Calculations on Na2WTcO6 (space group P21/c) (element: Tc) with PBEsol+U+V (U and V by linear response) yield a largest magnetic moment on any atom calculated with PBEsol+U+V of 1.60 μ_B. Calculations on Ca2ThMn4Ge4 (space group I4/mmm) with r²SCAN yield a formation energy per atom of -0.60 eV per atom. Calculations on GdNi3B (space group Pm-3m) with r²SCAN yield a total magnetic moment per atom of 1.65 μ_B/atom. Calculations on BaO (space group R3m) with r²SCAN yield a formation energy per atom of -2.73 eV per atom. When BaO (NaCl type, Fm-3m) is measured, the formation enthalpy is -553.5 kJ/mol (298 K). Calculations on GaTiTaO6 (space group P42nm) with HSE06 yield a calculated band gap E_g of 3.56 eV. With r²SCAN, we obtain for MgMn4Te5 (space group P4/nmm) a total magnetic moment per atom of 0.00 μ_B/atom. With PBEsol, we obtain for VRuP (space group Pmmn) a volume per atom of 12.8 Å^3/atom. Calculations on K4CrSe2Cl3 (space group R-3m) with r²SCAN yield a D_calc of 2.90 g/cm^3, a signed distance to the hull of all other phases (positive above) of 48 meV per atom and a cohesive energy E_c of 3.33 eV per atom. With HSE06, we obtain for NaLiS (space group P4/nmm) a volume per atom of 17.4 Å^3/atom. Calculations on Li4ZrO4 (space group P-43m) with r2SCANh yield a total magnetic moment per atom of 0.00 μ_B/atom. Calculations on VRuPt (space group Cmmm) with r²SCAN yield a volume per atom of 13.9 Å^3/atom. Calculations on skutterudite CoAs3 (space group Im-3) with PBE yield a formation energy per atom of -0.30 eV per atom. Calculations on RaPaUO6 (space group P4/nmm) with r2SCAN+U (remark: the magnetic order is undecided) yield a highest magnetic moment on any atom of 0.89 μ_B, a saturation magnetisation μ_0M_s of 0.07 T and an energy gain of the FM state over the most stable alternative spin configuration of 0.0 meV per magnetic atom. Calculations on Ce2UO5 (space group R-3m) with r2SCAN+U yield a formation energy per atom of -3.73 eV per atom. Calculations on hollandite-type MnO2 with HSE06 yield a formation energy per atom of -1.63 eV per atom. In the lab, MnO2 (phase not stated) shows a formation enthalpy of -519.7 kJ/mol (298 K). With HSE06, we obtain for SbBO3 (space group Pc) a calculated minimum vertical gap between the valence and conduction bands of 4.73 eV.